When Se(N) in cubic zirconium nitride (1 out of 27) is calculated with r²SCAN, the lattice parameter a is 4.624 Å, the mean distance between the dopant and its 6 nearest neighbours is 2.549 Å and the volume change per atom is 2.484 %. When Sn substituting for In (site 2 of 4) in In4GaAlSb6 [P3m1] (6.25% Sn) is calculated with r²SCAN, the lattice parameter a is 4.556 Å, the lattice parameter c is 22.29 Å, the mean distance between the dopant and its 4 nearest neighbours is 2.853 Å and the volume change per atom is 0.675 %. When Br(Te) (4-fold site) in Pd3Te4 [C2/m, no. 12] (1 out of 16) is calculated with r²SCAN, the lattice parameter a is 13.29 Å, the length of lattice vector b is 4.151 Å, the lattice parameter c is 7.014 Å, the mean distance between the dopant and its 4 nearest neighbours is 2.870 Å and the volume change per atom is 0.197 %. We ran r²SCAN on SnInAg [F-43m, no. 216] and found that its lattice parameter a is 6.668 Å. When NiMnS2O8 [P-3m1, no. 164] is calculated with GGA-PBEsol, the lattice parameter a is 5.067 Å, the lattice parameter c is 6.147 Å, the ρ is 3.714 g/cm³, the mean nearest-neighbour (NN) spacing is 1.594 Å and the mean nearest-neighbour (NN) distance of nickel for a coordination number of 6 is 2.027 Å. When Ca(Sr) (5-fold site) in Ga5InSr5 [P-6m2, no. 187] (1 out of 15) is calculated with r²SCAN, the lattice parameter a is 5.802 Å, the lattice parameter c is 10.47 Å, the mean distance between the dopant and its 5 nearest neighbours is 3.257 Å and the volume change per atom is -1.023 %. We ran r²SCAN on Bi(Au) in B11 AuTi (6.25% Bi substitution) and found that its lattice parameter a is 3.348 Å, its lattice parameter c is 6.109 Å, its mean distance between the dopant and its 14 nearest neighbours is 3.071 Å and its volume change per atom is 1.710 %. When Sn substituting for Ti (next to 3 C) in Ti5Al2C2N [R-3m] (1 in 20) is calculated with r²SCAN, the lattice parameter a is 3.043 Å, the lattice parameter c is 48.54 Å, the mean distance between the dopant and its 3 nearest neighbours is 2.288 Å and the volume change per atom is 0.858 %. We ran r²SCAN on Na(Cu) in CuCaO2 [P4/mmm, no. 123] (1 out of 8) and found that its lattice parameter a is 3.862 Å, its lattice parameter c is 3.156 Å, its mean distance between the dopant and its 4 nearest neighbours is 2.072 Å and its volume change per atom is 1.250 %. We ran r²SCAN on Ir6MoV [P-6m2, no. 187] and found that its lattice parameter a is 5.465 Å and its lattice parameter c is 4.358 Å. When Be(Si) in iron disilicide [P4/mmm, no. 123] (1 out of 16) is calculated with r²SCAN, the lattice parameter a is 2.669 Å, the lattice parameter c is 5.111 Å, the mean distance between the dopant and its 5 nearest neighbours is 2.343 Å and the volume change per atom is -0.783 %. When Mo(Ta) in L12 Co3Ta [Pm-3m, no. 221] (1 out of 8) is calculated with r²SCAN, the lattice parameter a is 3.594 Å, the mean distance between the dopant and its 12 nearest neighbours is 2.513 Å and the volume change per atom is -0.512 %. When NiTiGe half-Heusler is calculated with HSE, the lattice parameter a is 5.604 Å, the ρ is 6.763 g/cm³, the mean nearest-neighbour (NN) spacing is 2.427 Å and the mean nearest-neighbour (NN) distance of nickel for a coordination number of 8 is 2.427 Å. In experiments on NiTiGe (NiTiSi type, Pnma), the density is 7.11 g/cm³ (293 K, X-ray density, X-ray diffraction). When Pt(Pd) (next to 2 Cr, 8 Pd and 2 Zn) in ZnPd6Cr [Pmmm, no. 47] (1 out of 24) is calculated with GGA-PBEsol, the lattice parameter a is 3.848 Å, the length of lattice vector b is 3.851 Å, the lattice parameter c is 7.652 Å, the mean distance between the dopant and its 12 nearest neighbours is 2.716 Å and the volume change per atom is 0.033 %. We ran r²SCAN on Cl substituting for Se (site 1 of 4) in MgCd3Se4 [P3m1] (1 in 16) and found that its lattice parameter a is 4.327 Å, its lattice parameter c is 14.11 Å, its mean distance between the dopant and its 4 nearest neighbours is 2.791 Å and its volume change per atom is 1.307 %. We ran r²SCAN on Ru(W) in zinc tungstate [P2/c, no. 13] (1 out of 4) and found that its lattice parameter a is 4.665 Å, its length of lattice vector b is 5.662 Å, its lattice parameter c is 4.950 Å, its mean distance between the dopant and its 6 nearest neighbours is 1.926 Å and its volume change per atom is -0.562 %.